First-principles data

compound & space group & system & functional & remark & result \\
\hline
a-SiO₂ terminated by OH at an areal density of 4.1 nm⁻² & - & band of the bend of CH bonded to two C and Hf (mixed with the C-C stretch of CH bonded to two C and Hf; the 4th highest in wavenumber of 6 such; 2 modes per cell) at the reacting site after the step O-H* + (O)2Hf(C5H5)(NMe2)* → (O)3Hf(C5H5)* + HNMe2 (earlier: HfCp(NMe2)3 binds at O-H and loses NMe2 as HNMe2, then the grafted group loses NMe2 as HNMe2 to another O-H), simulation cell of 1.5 nm² & r2SCAN+rVV10 & not checked against measurements; one small patch, and a learned potential made the glass; the product may have lower forms & IR intensity per cell from the dynamic dipole normal to the surface 7.5 km/mol \\
elementary step AlH₂(acac)(ads) → AlH(acac)(ads) + H(ads) on Co(0001) & - & acac: acetylacetonate & optB88-vdW//rev-vdW-DF2 & the same calculation in rev-vdW-DF2 missed its lab check & activation energy from the adsorbed reactant 0.03 eV; transition-state energy referenced to the vapor-phase reactant -1.80 eV \\
amorphous In-Zn oxide (In:Zn = 2:1) & - & O atom (bonded to 3 In; 3.35 Å from the defect) at an O vacancy holding two H (charge 0; as two H on metals; the missing O was bonded to 4 In; nearest metals In at 1.7 Å, In at 2.4 Å, In at 2.4 Å, In at 2.8 Å and Zn at 3.7 Å) & HSE06 on r2SCAN geometries & such values missed their lab check; a learned potential made the glass; includes a lasting rearrangement of the glass & ¹⁷O NMR quadrupolar coupling parameter C_Q 6.45 MHz \\
zinc-blende GaAs & F-43m & As on Ga's site next to Mg on Ga's site, in its lowest form at each charge & HSE06 & - & ΔE_f (q = +1, E_F = E_VBM) at a hydrostatic volume change ΔV/V_0 = -1.5% 76 meV; ΔE_f (q = +1, E_F = E_VBM) at a hydrostatic volume change ΔV/V_0 = +1.5% -74 meV; E_f(ε) − E_f(0) for charge state q = +1 with E_F at the VBM, biaxial strain ε = -2% in the (001) plane, most favorable orientation 180 meV; E_f(ε) − E_f(0) for charge state q = +1 with E_F at the VBM, biaxial strain ε = +2% in the (001) plane, most favorable orientation 2 meV; formation enthalpy change of the defect in charge state +1 with uniaxial loading along [110] to -1% strain, preferred orientation, Fermi energy at the valence-band edge 84 meV; formation enthalpy change of the defect in charge state +1 with uniaxial loading along [110] to +1% strain, preferred orientation, Fermi energy at the valence-band edge 2 meV \\
Si(001)-(2×1):H surface (termination intact outside the sites involved) & - & band of the umbrella of CH3 bonded to Si (one mode per cell) at the reacting site after the step SiH3CH3(g) → SiH3* + CH3* (at the two atoms of one dimer (bare Si and bare Si)), simulation cell of 2.4 nm² & PBEsol & not checked against measurements; the product may have lower forms; rough, from few k-points & absolute IR intensity A per cell (E ∥ surface, both directions summed) 0.3 km/mol \\
adsorbate-free Au(111) surface & - & ordered monolayer of the alkyne C8H6 (R-C≡CH → RCC* + ½ H2, R = phenyl), coverage 4.58 molecules nm⁻², 2 per surface cell & rev-vdW-DF2 & this kind of calculation missed its lab check; such changes were mostly too negative; without the herringbone reconstruction & ΔΦ -2.05 eV \\
Ge₄SeS₃ & P1̄, #2 & W incorporated on the Ge sublattice (WGe), ordered alloy, Wyckoff position 2i, coordinated by 3 S at an average distance of 2.44 Å & G0W0 from r2SCAN + r2SCAN+rVV10 relaxation energies & spin-orbit coupling matters here, and is left out; less sure for a partly filled d or f shell; not converged with the cell's size; not checked against measurements & (-/2-) charge transition level above the VBM 1.31 eV \\
RhSi & Pnma & free-standing 0.94 nm diameter [100] nanowire, 28 atoms per repeat, as Rh14Si14, 300 K, current along the wire & PBEsol + non-self-consistent spin-orbit coupling on rescaled r2SCAN geometries & not checked against measurements; partly reconstructed from the ideal cut & ballistic conductance 2.25 G₀; ballistic conductance per unit cross-sectional area 0.255 ×10¹⁵ S/m²; ballistic conductance per area normalized to the bulk value 2.16; conductivity relative to bulk at the same constant relaxation time 2.58 \\